First-principles data

Bi2SSeCl2 in Cm / DFT (LDA) / volume per atom: 26.9 Å³ per atom
NbCo3Al2 in P4/mmm / DFT (r2SCAN) / a: 2.782 Å / unit-cell parameter c: 9.404 Å / density: 7.386 g/cm^3 / average nearest-neighbour interatomic distance: 2.475 Å / average bond length from Nb to its 12 closest atoms: 2.712 Å
Ti4NO in P2/m, constrained to the Ti4CO lattice / hybrid DFT (HSE06) / near-Fermi-level density of states (DOS, window half-width ≈ 0.2 eV): 0.282 states/eV per atom
SiBiSe3 in R-3 / HSE06+D3(BJ) / E_form: -0.46 eV per atom